| crystal | symmetry | system | experiment | functional | calculated bandgap [eV] |
|---|---|---|---|---|---|
| HfZrCu | P4/nmm | - | - | DFT (r2SCAN) | 0.00 |
| CsCl-type NiMn | - | +0.8% uniaxial strain along [110] | unstrained NiMn (L1_0, P4/mmm): band gap 0 eV (a metal, no gap) | hybrid DFT (HSE06) | 0.00 |